Computed values

Compound; Symmetry; Functional; Result
CaYV2O6; Pc; r²SCAN+U; "Y 4d electron count per atom (filled states) 1.2; occupied Y 4d band center relative to the valence band maximum -4.72 eV; V 3d electron count per atom (filled states) 3.0; occupied V 3d band center relative to the valence band maximum -3.34 eV; O 2p electron count per atom (filled states) 5.0; occupied O 2p band center relative to the valence band maximum -4.18 eV"
(NO2)BF4; P21/c; r²SCAN+rVV10; "F 2p electron count per atom (filled states) 5.6; occupied F 2p band center relative to the valence band maximum -1.67 eV"